Computed values

trigonal CdNaRbF6 in P312, no. 149, [11-20]–[0001] shear strain: +3% by DFT-r2SCAN (remark: without LO-TO splitting) → top zone-centre optical mode 458 cm^-1
tetragonal CuPt2W in P4/mmm, no. 123, -1.5% (100) biaxial strain by DFT-HSE06 (remark: without LO-TO splitting) → top zone-centre optical mode 228 cm^-1